amorphous InGaZnO4 (cooled at 3 K/ps), In atom (neighbours O at 2.05, 2.06, 2.10, 2.23 and 2.25 Å; nearest metal In at 3.24 Å; 4.91 Å from the defect) at an O vacancy (charge +1; the missing O was bonded to 2 Ga and 1 Zn; nearest metals Ga at 1.6 Å, Zn at 1.7 Å, Ga at 2.1 Å, Zn at 3.6 Å and Zn at 3.6 Å) by HSE06 on r2SCAN geometries (remark: not checked against measurements; a learned potential made the glass; this method's Ga and In couplings were 30 to 70% too small in two measured radicals; the isotropic part lacks core polarization; this form is never the stable one in HSE06) => isotropic hyperfine parameter a for In-115 46.1 MHz, smallest-magnitude principal value of the ¹¹⁵In hyperfine tensor 44.7 MHz, ¹¹⁵In hyperfine coupling tensor principal component (intermediate in magnitude) 44.8 MHz, principal hyperfine parameter Aii of ¹¹⁵In (largest in magnitude) 48.8 MHz
amorphous In-Ga-Zn-O (In:Ga:Zn = 3:1:1), In atom (neighbours O at 2.11, 2.12, 2.15, 2.18 and 2.24 Å; nearest metal Ga at 3.00 Å; 2.11 Å from the defect) at an O vacancy (charge +1; the missing O was bonded to 3 In; nearest metals In at 2.0 Å, In at 2.1 Å, In at 2.3 Å, In at 3.3 Å and Ga at 3.6 Å) by r2SCAN meta-GGA (remark: not checked against measurements; a learned potential made the glass; it may ionize in a larger cell; this method's Ga and In couplings were 30 to 70% too small in two measured radicals; the isotropic part lacks core polarization; this form is never the stable one in HSE06) => isotropic hyperfine parameter a for In-115 1093 MHz, smallest-magnitude principal value of the ¹¹⁵In hyperfine tensor 1059 MHz, ¹¹⁵In hyperfine coupling tensor principal component (intermediate in magnitude) 1063 MHz, principal hyperfine parameter Aii of ¹¹⁵In (largest in magnitude) 1157 MHz
amorphous In-Ga-Zn-O (In:Ga:Zn = 1:3:2), In atom (neighbours O at 2.06, 2.07, 2.11 and 2.20 Å; nearest metal Zn at 3.11 Å; 2.26 Å from the defect) at an O vacancy (charge +1; the missing O was bonded to 2 In and 1 Ga; nearest metals In at 1.6 Å, In at 2.3 Å, Ga at 2.8 Å, Zn at 3.3 Å and Ga at 3.4 Å) by HSE06 on r2SCAN geometries (remark: not checked against measurements; a learned potential made the glass; this method's Ga and In couplings were 30 to 70% too small in two measured radicals; the isotropic part lacks core polarization; this form is never the stable one in HSE06) => isotropic hyperfine parameter a for In-115 424 MHz, smallest-magnitude principal value of the ¹¹⁵In hyperfine tensor 390 MHz, ¹¹⁵In hyperfine coupling tensor principal component (intermediate in magnitude) 393 MHz, principal hyperfine parameter Aii of ¹¹⁵In (largest in magnitude) 489 MHz